DFT results

1. Y₃C₁₂Sb₂ in #164: rev-vdW-DF2 magnetization M 0.00 μB per atom
2. Ti₈N₇ in #69: linear response in PBEsol λ_e-ph 0.47
3. Ga₄GeSiAs₄ in #44: HSE06 calculated minimum direct band gap 1.58 eV
4. LiPo₄Te₃ in #55: r2SCAN+rVV10 magnetization M 0.00 μB per atom